Relaxed structures from a DFT study of the gas-phase ligand exchange TaI5 + SiH(CH3)3 → TaHI4 + SiI(CH3)3

They can include metastable forms and fragments. Learned potentials proposed many of the starting structures.

The reactants' complex (3 C, 10 H, 5 I, 1 Si and 1 Ta atoms, singlet), relaxed in ωB97X-D3(BJ):
20
pbc="F F F"
Ta 2.283 0.522 1.279
I 4.581 1.005 2.347
I 3.043 0.053 -1.236
I 0.696 0.81 3.394
I 1.616 2.991 0.543
I 2.169 -2.111 1.656
C -2.092 -0.023 0.856
H -3.056 -0.23 0.361
H -2.136 0.986 1.292
H -1.962 -0.746 1.676
Si -0.706 -0.156 -0.373
H 0.521 0.155 0.469
C -0.471 -1.873 -1.036
H -0.479 -2.62 -0.23
H -1.293 -2.105 -1.733
H 0.48 -1.961 -1.582
C -0.781 1.129 -1.707
H -1.601 0.879 -2.401
H 0.157 1.164 -2.28
H -0.972 2.13 -1.293
